AuZr (space group #129), (110) slab, thickness t = 12.4 Å by GGA-PBEsol → WF 4.3 eV
WCs₂Br₆ (space group #225), (110) slab, thickness t = 11.2 Å by r2SCAN+rVV10 → WF 4.5 eV
InHf₅ (space group #189), (10-10) slab, thickness t = 14.1 Å by HSE → WF 3.1 eV
NbAgSe₃ (space group #63), (100) slab, thickness t = 5.2 Å by GAM → WF 5.2 eV